Computed values

NaHHf2O5 (Cm) was studied in r²SCAN+D3(BJ), where its E_form equals -2.89 eV atom⁻¹. Within Stillinger-Weber (force field), ordered ZnSe0.5Te0.5 (R3m) (biaxial ε_∥ = -1%, (0001) plane) is found to have a mean atomic volume of 25.3 A^3/atom. ordered GeS1.5Se0.5 (P3m1) (keeping the Sn2S3Se lattice) was studied in PBE+D3(BJ), where its isotropic shear modulus μ (Hill approximation) equals 11.78 GPa, its Young's modulus (Voigt–Reuss–Hill average) equals 27.04 GPa, its stiffness matrix element C11 equals 67.29 GPa, its stiffness matrix element C12 equals 19.06 GPa, its stiffness matrix element C13 equals 3.33 GPa and its stiffness matrix element C33 equals 4.44 GPa. Within DFT-PBE, O8 Ti1 V1 W2 (Pmmm) (biaxial ε_∥ = -3%, (001) plane) (remark: doubtful) is found to have a near-Fermi-level density of states (DOS, window half-width ≈ 0.4 eV) of 0.547 states/eV per atom, an energy relative to the unstrained structure of 42.71 meV per atom and a half-trace of the in-plane stress tensor (compression negative) of -22.25 GPa.